Computed values

Q: What does HSE06 give for Na2Co(SeO4)2 (P-1)?
A: The largest magnitude of the magnetisation integrated over one Co-centred atomic sphere is 2.61 μ_B.